First-principles data

| formula | space group | case | theory | bulk modulus [GPa] |
|---|---|---|---|---|
| trigonal BiGaSeO₆ | #149 | on the lattice of BiGaTeO6 | DFT-HSE06 | 117 |